DFT results

| Compound | System | Functional | Remark | Initial-state Zn 1s binding-energy shift (relative to its element's mean in the defect-free film) [eV] | Initial-state Zn 1s binding-energy shift (relative to the same atom without the defect) [eV] |
|---|---|---|---|---|---|
| low-density a-InGaZnO4 model with ρ = 4.75 g·cm⁻³ | Zn atom (bonded to 4 O; 2.66 Å from the defect) at interstitial H (charge +1; as a hydroxyl; nearest metals Zn at 2.3 Å, Zn at 2.4 Å, In at 2.6 Å, Zn at 2.7 Å and Ga at 2.9 Å) | DFT (r2SCAN) | not checked against measurements; a learned potential made the glass; without the cell's charged background, about 0.2 eV higher per unit of positive charge; with the core hole its sign may differ | 0.20 | 0.51 |